Simulation summary

r2SCAN predicts that orthorhombic Hf4O [No. 43] has a volume per atom of 18.3 Å³ per atom.

MS-B86bl gives the (100) facet of orthorhombic ordered PtGe0.5Sn0.5 [No. 59] (t_film = 7.9 Å) an electron work function of 4.57 eV.

PET-MAD-S 1.6+D3(BJ) (machine-learned potential) gives monoclinic Hf2SnS5Se [No. 8] a volume per atom of 23.1 Å³ per atom.

LDA predicts that Cl substituting for F (3-fold site) in NiF4 [P-1] (1 in 28) has a net spin magnetisation per cell of 14 μ_B and a maximum site-projected spin moment of 1.660 μ_B.